crystal  case  functional  remark  result
CH₃CH(CH)NC(CH₃)NCH(CH₂)CH₃* + O* → CH₃CH(CH)NC(CH₃)NCH(CH)CH₃* + OH* on Co(0001)  -  RPBE//rev-vdW-DF2  not checked against measurements  reaction energy relative to isolated adsorbed species, without coadsorbate interactions 0.10 eV
isolated neutral Sb–Pt diatomic system  lowest potential curve found, separated-atom asymptote set to zero  scalar-relativistic PBE0  not checked against measurements  pair potential V(r) at r = 0.4 Å 8589.2 eV; pair potential V(r) at r = 0.45 Å 5979.5 eV; pair potential V(r) at r = 0.5 Å 4308.8 eV; pair potential V(r) at r = 0.6 Å 2399.9 eV; pair potential V(r) at r = 0.7 Å 1383.4 eV; pair potential V(r) at r = 0.8 Å 819.9 eV
low-density a-InGaZnO₄ (ρ = 5.53 g/cm³)  In atom (neighbours O at 2.07, 2.12, 2.18 and 2.34 Å; nearest metal Ga at 3.28 Å; 2.12 Å from the defect) with the most spin in its sphere at an O vacancy holding one H (charge 0; as H on metal; the missing O was bonded to 4 In; nearest metals In at 2.1 Å, In at 2.2 Å, In at 2.6 Å, In at 2.7 Å and Ga at 3.6 Å)  r²SCAN  not checked against measurements; a learned potential made the glass; this method's Ga and In couplings were 30 to 70% too small in two measured radicals; the isotropic part lacks core polarization; this form is never the stable one in HSE06  isotropic hyperfine interaction with the indium-115 nucleus 2727 MHz; A_min(¹¹⁵In) (hyperfine principal value of smallest magnitude) 2638 MHz; principal ¹¹⁵In hyperfine coupling constant of intermediate magnitude 2642 MHz; principal ¹¹⁵In hyperfine coupling constant of greatest magnitude 2902 MHz
heavily doped SiGe (F-43m) with 3.7% substitution of Ge by C ([C] = 8.7×10²⁰ cm⁻³)  ordered alloy, periodic dopants in charge state q = 0, undoped lattice parameters from r2SCAN, w/o SOC  HSE06 on r2SCAN geometries  not checked against measurements  number of free carriers each dopant contributes to the host bands 0.00; theoretical band gap of the pristine host 1.100 eV
hydroxylated α-cristobalite SiO₂(101) (single silanols, 4.9 OH/nm²)  N atom (in C7H12NOZr; bonded to 2 C and Zr) of the adsorbed product of the step O-Zr(C5H5)(NMe2)2* + H2O → O-Zr(C5H5)(NMe2)(OH)* + HNMe2 (earlier: ZrCp(NMe2)3 binds at O-H and loses NMe2 as HNMe2), surface coverage 0.61 nm⁻²  PBEsol ΔSCF on r2SCAN+rVV10 geometries  not checked against measurements; the product may have lower forms  N 1s BE shift vs. N bonded to 2 C and Zr in ZrCp(NMe2)3(g) 0.50 eV
monoclinic (P21/c) HfO2 with Ti on 6.25% of the cation sites  clamped to the polar phase's (111) plane at +2% biaxial strain, in its own lowest orientation, one quasi-random Hf30Ti2O64 cell  r2SCAN+rVV10  -  average Born effective charge of Ti 5.11 e; average Born effective charge of Hf 5.19 e; average Born effective charge of O -2.59 e
Si(OH)₃–NHBH₂ + H₃O⁺(aq) (Si–N acid hydrolysis, SiBN cluster model)  3 extra explicit H2O, [etchant] = 1 M, associative pathway  ωB97M-V/SMD//B3LYP-D4  this method missed its lab check; probably too high, as the hydronium must stay beside the bond; ωB97M-V's Si-N barriers are far below those from measured etch rates  ΔG‡ component at 25 °C from the electronic energy in vacuum -16.4 kJ mol⁻¹; continuum solvation component of the Gibbs free energy barrier at 25 °C 46.5 kJ mol⁻¹; zero-point energy contribution to the Gibbs free energy of activation at 25 °C 9.1 kJ mol⁻¹; thermal enthalpy part of the Gibbs energy barrier at 25 °C -0.3 kJ mol⁻¹; entropy correction (-TΔS) to the Gibbs activation energy at 25 °C 52.4 kJ mol⁻¹
additional ruthenium atom in the amorphous La₂O₃ matrix  ε_F = E_g/2, referenced to the VBM  HSE06 on r2SCAN geometries  not checked against measurements; a learned potential made the glass  q of the most stable charge state 3 e
amorphous In-Ga-Zn-O (In:Ga:Zn = 4:2:3)  hydroxyl's O at interstitial H (charge -1; with two electrons trapped on metals)  LAK ΔSCF on r2SCAN geometries  a learned potential made the glass; without the cell's charged background, about 0.2 eV higher per unit of positive charge; most sites may ionize in a larger cell; some sites include a lasting rearrangement of the glass; most sites are probably less stable than at charge +1  ΔE_B(O 1s) relative to the O average in the defect-free film (mean of the 3 sites coordinated to 3 In) 1.15 eV; O 1s XPS binding energy shift from the oxygen average of the defect-free film, mean of the 4 sites coordinated to 1 In and 2 Zn 1.34 eV
pristine Cu(111)  tetrakis(dimethylamido)hafnium adsorbed on a full inhibitor layer of 1-hexyne (bound by BuCCH → C6H9* + ½ H2; 6.1 per nm²), less one molecule per cell,, lateral cell area: 1.48 nm²  optB88-vdW//r2SCAN+rVV10  not checked against measurements; the reference layer relaxed to a lower form  molecular adsorption energy (negative if bound) -1.09 eV
bare C54-TiSi2(001)  surface Si atom (bonded to 2 Si and 4 Ti, and to Si of the adsorbate; 0.1 Å above the adsorbate-free surface's top heavy atom) beside intact adsorbed Si2Cl6, coverage 0.64 per nm²  r2SCAN ΔSCF on r2SCAN+rVV10 geometries  its lab check passed, but had no case like this; the thin slab distorts; the surface is metastable, as it has a lower form; partly dissociated, with a bond stretched by over 18%; at best metastable, as a reacted form is lower; a bond of the surface opens  binding energy of the Si 2p3/2 photoemission line (zero at the Fermi level, calibrated using one measured line) 99.43 eV; silicon 2p3/2 core-electron binding energy shift (ΔCEBE) from the same level in the substrate 0.45 eV; initial-state term of ΔE_B(Si 2p3/2) relative to the substrate line 0.54 eV; final-state contribution to the Si 2p3/2 core-level shift relative to the substrate peak -0.09 eV
Ga-substituted wurtzite Al₀.₈₃Sc₀.₁₇N (8.33% cation-site substitution)  fully relaxed, one Al₃₆Sc₈Ga₄N₄₈ SQS, uniform switching through the layered hexagonal (P6_3/mmc) structure  GGA-PBEsol  the same calculation in r2SCAN+rVV10 missed its lab check; real films switch at far lower fields  intrinsic coercive field for forward switching, from the steepest slope of the energy path 19.3 MV/cm; intrinsic coercive field from max. dE/dP along the path, backward switching 19.2 MV/cm